- AgSr5Ba (space group P2_1/m): DFT-r2SCAN orbital-resolved DOS at EF for Ba 5d (eV⁻¹ per Ba atom) 1.08, orbital-resolved DOS at EF for Sr 4d (eV⁻¹ per Sr atom) 0.76, orbital-resolved DOS at EF for Ag 4d (eV⁻¹ per Ag atom) 0.019
- UCe2Li3S6 (space group C2/m): DFT-r2SCAN electron effective mass along the b axis 0.65 mₑ, effective mass of electrons at an angle of 9° to the crystallographic a axis 0.66 mₑ, electron mass 9° off the ab-plane normal 0.70 mₑ
- SnV2P4O14 (space group P1): r2SCAN+U electric field gradient Vzz at Sn -8.71 ×10²¹ V/m², tin electric field gradient (EFG) asymmetry parameter 1
- ZnAcIO6 (space group P312): DFT-r2SCAN shortest I–O distance 1.88 Å, shortest Zn–O distance 2.10 Å, shortest Ac–O distance 2.53 Å
- NpTlK2S4 (space group P2/m): r2SCAN+rVV10 density-of-states mass of conduction electrons 6.1 mₑ, effective density of states at the conduction band edge at 300 K 3.8e+20 cm⁻³, energy distance to the next-lowest conduction band with the same spin orientation 0.17 eV, hole effective mass 1.4 mₑ, density-of-states mass md* for holes 2.5 mₑ, effective density of states at the valence band edge at 300 K 1e+20 cm⁻³
- GaCu2LaSi (space group P4/nmm): DFT-r2SCAN wavelength of the reflectance dip 420 nm, dip reflectance 44 %
- AlPdV6 (space group Pm-3): DFT-r2SCAN dNN(V–V) 2.40 Å, shortest V–Al distance 2.68 Å, shortest V–Pd distance 2.68 Å
- LiNaSe (space group Pnma): DFT-r2SCAN rate of change of the band gap with pressure 133 meV/GPa, theoretical band gap volume deformation potential -4.42 eV, theoretical aV (lowest direct gap) -4.42 eV, bulk modulus of elasticity 33.2 GPa